{"formula": "GaAlNP", "sg": "Pmc21", "case": "(110) surface, 12.1 Å film", "xc": "HSE", "E_surf [J m-2]": 0.73}
{"formula": "TiCoGa2", "sg": "Cmcm", "case": "(001) surface, 9.2 Å film", "xc": "LDA", "remark": "doubtful: it includes the strain energy of another functional's geometry", "E_surf [J m-2]": 2.25}
{"formula": "SrZnIn₂Sn (100)", "sg": "I4mm", "case": "9.5 Å thick", "xc": "optB88-vdW", "remark": "doubtful: it includes the strain energy of another functional's geometry", "E_surf [J m-2]": 0.53}
{"formula": "Sc₂S₃ (010)", "sg": "Fddd", "case": "5.1 Å thick", "xc": "HISS", "remark": "doubtful: it includes the strain energy of another functional's geometry", "E_surf [J m-2]": 0.53}
{"formula": "InSbTe₂ (101̄0)", "sg": "R3̄m", "case": "5.1 Å thick", "xc": "HSE", "remark": "doubtful: it includes the strain energy of another functional's geometry", "E_surf [J m-2]": 0.18}
{"formula": "Zr₅Cu₂Al (100)", "sg": "I4/mmm", "case": "10.7 Å thick", "xc": "r2SCAN+D3(BJ)-ATM+SOC", "remark": "doubtful: it includes the strain energy of another functional's geometry", "E_surf [J m-2]": 1.91}
{"formula": "K2W2O7", "sg": "P21/c", "case": "(010) surface, 20.6 Å film", "xc": "MACE-MPA-0 (machine-learned potential)", "remark": "doubtful", "E_surf [J m-2]": 0.25}
{"formula": "lapieite (CuNiSbS₃)", "case": "(010) surface plane, 7.4 Å thick", "xc": "LDA", "remark": "doubtful: it includes the strain energy of another functional's geometry", "E_surf [J m-2]": 0.87}
{"formula": "CaSn₂S₃ (110)", "sg": "I4/mmm", "case": "8.6 Å thick", "xc": "rev-vdW-DF2", "remark": "doubtful: it includes the strain energy of another functional's geometry", "E_surf [J m-2]": 0.47}
{"formula": "GaInAs₂ (110)", "sg": "Pmc2₁", "case": "7.2 Å thick", "xc": "HSE", "E_surf [J m-2]": 0.48}
{"formula": "HfTi₄N₄ (001)", "sg": "I4/m", "case": "6.3 Å thick", "xc": "r2SCAN+SOC", "E_surf [J m-2]": 1.58}
{"formula": "Mg₂ScPd (110)", "sg": "F4̄3m", "case": "9.4 Å thick", "xc": "LDA", "remark": "doubtful: it includes the strain energy of another functional's geometry", "E_surf [J m-2]": 1.11}